Tm3Ir4Ge13 (Pm-3n); r2SCAN meta-GGA; Ge 4p PDOS per atom integrated over occupied states: 2.6; occupied Ge 4p band center relative to the Fermi level: -3.86 eV
Mg2Rh2IrZn5 (P4/mbm); r2SCAN meta-GGA; Rh 4d PDOS per atom integrated over occupied states: 9.0; occupied Rh 4d band center relative to the Fermi level: -2.44 eV; Ir 5d PDOS per atom integrated over occupied states: 8.6; occupied Ir 5d band center relative to the Fermi level: -2.36 eV; Zn 3d PDOS per atom integrated over occupied states: 10; occupied Zn 3d band center relative to the Fermi level: -7.47 eV
Sb3O4F (P21/c); r2SCAN meta-GGA; F 2p PDOS per atom integrated over occupied states: 5.6; normalized first moment of the occupied F 2p projected density of states about the VBM: -4.05 eV
PtTlH4 (C2/c); r2SCAN meta-GGA; Pt 5d PDOS per atom integrated over occupied states: 8.8; occupied Pt 5d band center relative to the Fermi level: -4.59 eV; Tl 6s PDOS per atom integrated over occupied states: 1.9; occupied Tl 6s band center relative to the Fermi level: -5.37 eV; Tl 6p PDOS per atom integrated over occupied states: 0.9; occupied Tl 6p band center relative to the Fermi level: -4.30 eV
Sr4As2O (P21/m); r2SCAN+rVV10; As 4s PDOS per atom integrated over occupied states: 1.8; normalized first moment of the occupied As 4s projected density of states about the VBM: -9.14 eV; As 4p PDOS per atom integrated over occupied states: 4.9; normalized first moment of the occupied As 4p projected density of states about the VBM: -1.04 eV; O 2p PDOS per atom integrated over occupied states: 5.4; normalized first moment of the occupied O 2p projected density of states about the VBM: -3.11 eV
RbKAgAs (P21/m); r2SCAN+rVV10; As 4s PDOS per atom integrated over occupied states: 1.8; normalized first moment of the occupied As 4s projected density of states about the VBM: -9.48 eV; As 4p PDOS per atom integrated over occupied states: 4.6; normalized first moment of the occupied As 4p projected density of states about the VBM: -0.96 eV
La2NiIr4P3 (P-4m2); r2SCAN meta-GGA; La 5d PDOS per atom integrated over occupied states: 2.3; occupied La 5d band center relative to the Fermi level: -3.32 eV; La 4f PDOS per atom integrated over occupied states: 0.2; occupied La 4f band center relative to the Fermi level: -2.35 eV; Ni 3d PDOS per atom integrated over occupied states: 8.8; occupied Ni 3d band center relative to the Fermi level: -2.04 eV
Ca2Pt4ZnGa3 (P-4m2); r2SCAN meta-GGA; Pt 5d PDOS per atom integrated over occupied states: 9.1; occupied Pt 5d band center relative to the Fermi level: -3.63 eV; Zn 3d PDOS per atom integrated over occupied states: 10; occupied Zn 3d band center relative to the Fermi level: -7.46 eV; Ga 4s PDOS per atom integrated over occupied states: 1.4; occupied Ga 4s band center relative to the Fermi level: -6.88 eV
Be2Am2GeO7 (P-421m); r2SCAN meta-GGA; Am 6d PDOS per atom integrated over occupied states: 1.1; normalized first moment of the occupied Am 6d projected density of states about the VBM: -4.40 eV; Am 5f PDOS per atom integrated over occupied states: 6.2; normalized first moment of the occupied Am 5f projected density of states about the VBM: -0.55 eV; Ge 4s PDOS per atom integrated over occupied states: 0.5; normalized first moment of the occupied Ge 4s projected density of states about the VBM: -9.19 eV
Ir2VIn (P4/mmm); r2SCAN meta-GGA; Ir 5d PDOS per atom integrated over occupied states: 8.0; occupied Ir 5d band center relative to the Fermi level: -3.24 eV; V 3d PDOS per atom integrated over occupied states: 3.8; occupied V 3d band center relative to the Fermi level: -2.65 eV; In 5s PDOS per atom integrated over occupied states: 1.0; occupied In 5s band center relative to the Fermi level: -7.19 eV
RbBaCrO4 (Pnma); r2SCAN+U; Rb 4p PDOS per atom integrated over occupied states: 6.0; normalized first moment of the occupied Rb 4p projected density of states about the VBM: -11.25 eV; Ba 5p PDOS per atom integrated over occupied states: 5.9; normalized first moment of the occupied Ba 5p projected density of states about the VBM: -12.57 eV; Cr 3d PDOS per atom integrated over occupied states: 4.0; normalized first moment of the occupied Cr 3d projected density of states about the VBM: -5.14 eV
CuAg2Au (I4/mmm); r2SCAN meta-GGA; Cu 3d PDOS per atom integrated over occupied states: 9.8; occupied Cu 3d band center relative to the Fermi level: -2.50 eV; Ag 4d PDOS per atom integrated over occupied states: 9.9; occupied Ag 4d band center relative to the Fermi level: -4.81 eV; Au 5d PDOS per atom integrated over occupied states: 9.8; occupied Au 5d band center relative to the Fermi level: -4.65 eV
HfTi4Ir5 (P4/mmm); r2SCAN meta-GGA; Hf 5d PDOS per atom integrated over occupied states: 3.1; occupied Hf 5d band center relative to the Fermi level: -3.04 eV; Ti 3d PDOS per atom integrated over occupied states: 2.8; occupied Ti 3d band center relative to the Fermi level: -3.02 eV; Ir 5d PDOS per atom integrated over occupied states: 8.0; occupied Ir 5d band center relative to the Fermi level: -3.68 eV
TiFePtAl (F-43m); r2SCAN meta-GGA; Al 3p PDOS per atom integrated over occupied states: 2.6; occupied Al 3p band center relative to the Fermi level: -3.76 eV
SrLuCuSeS2 (Cmcm); r2SCAN meta-GGA; Lu 5d PDOS per atom integrated over occupied states: 2.0; Lu 4f PDOS per atom integrated over occupied states: 14; normalized first moment of the occupied Lu 4f projected density of states about the VBM: -4.77 eV; Cu 3d PDOS per atom integrated over occupied states: 9.7; normalized first moment of the occupied Cu 3d projected density of states about the VBM: -2.02 eV; Se 4p PDOS per atom integrated over occupied states: 5.0
K3Ce2VS6 (C2/m); r2SCAN+rVV10; K 3p PDOS per atom integrated over occupied states: 6.0; occupied K 3p band center relative to the Fermi level: -14.32 eV; Ce 5d PDOS per atom integrated over occupied states: 2.0; Ce 4f PDOS per atom integrated over occupied states: 1.1; occupied Ce 4f band center relative to the Fermi level: -0.99 eV; V 3d PDOS per atom integrated over occupied states: 3.6